When Zn replacing Sc (Zn_{Sc}) in rock salt scandium monosulfide (No. 225) (substitution level 1/16) is calculated with HSE06 (remark: doubtful: it includes the strain energy of another functional's geometry), the ΔE_sub is 2.8 eV.

We ran r²SCAN on orthorhombic AlGaSiO5 (No. 36) and found that its average high-frequency dielectric constant is 3.206 and its long-wavelength refractive index n∞ averaged over polarisation directions is 1.790.

When S substituting for O in ScOF (P41212) (1 in 16) is calculated with GAM (remark: doubtful: it includes the strain energy of another functional's geometry), the ΔE_sub is 3.9 eV.

We ran r²SCAN on In7PbO12 (P1) (close pair) and found that its minimum Pb–Pb separation is 3.495 Å.

We ran r²SCAN on the (110) facet of tetragonal Fe3Pt2Ni5 (No. 123) (d_slab = 3.7 Å) and found that its surface energy per unit area is 2.2 J/m².

We ran rVV10 on a nanosheet of monoclinic AsSeCl (No. 12) (1L nanosheet) and found that its EA is 4.9 eV.

We ran HSE12 on the (101) facet of tetragonal RuPt5 (No. 123) (d_slab = 8.0 Å) and found that its average DOS within approximately ±0.2 eV of the Fermi level is 0.726 states/eV per atom.

When the (100) facet of monoclinic Au3Ag2In2 (No. 12) (d_slab = 17.7 Å) is calculated with r²SCAN (remark: doubtful: it includes the strain energy of another functional's geometry), the surface energy per unit area is 0.7 J/m².

We ran HSE06 on the (110) surface of RhPt (I41/amd) (8.2 Å film) (remark: doubtful: it includes the strain energy of another functional's geometry) and found that its surface energy per unit area is 2.3 J/m².

We ran GGA-PBEsol on tetragonal In2GeSTe2 (No. 107) and found that its heat of formation is -0.2 eV per atom.

We ran r2SCAN+D3(BJ) on a neutral Zr-on-Hf antisite (next to 4 S) in Hf3ZrS7Te (Pm) (24-atom cell) and found that its average outward breathing displacement of the defect's nearest neighbours is 0.024 Å and its largest host-atom relaxation distance is 0.028 Å.

When the (100) facet of orthorhombic Cs2RbMnO4 (No. 44) (d_slab = 9.4 Å) is calculated with GGA-PBEsol, the net magnetic moment μ is 0.2 μB per atom.